Formula	Symmetry	Case	Method	Remark	Result
Ni<sub>2</sub>Si (dinickel silicide)	Pnma, #62	interstitial B (B<sub>i</sub>) diffusion	r²SCAN	not checked against measurements; reaching this path from the most stable site may cost more	migration energy E<sub>m</sub> within the (100) plane excluding ZPE 0.96 eV; E<sub>m</sub> in the (100) plane (incl. ZPE) 0.93 eV
IrSi (iridium monosilicide)	Pnma, #62	interstitial S (S<sub>i</sub>) diffusion, on the way S takes a site of Si and pushes that atom out	r2SCAN+rVV10 on rescaled r2SCAN geometries	not checked against measurements	migration energy E<sub>m</sub> within the (100) plane excluding ZPE 1.86 eV; activation energy for migration in the (100) plane including r2SCAN zero-point energy 1.83 eV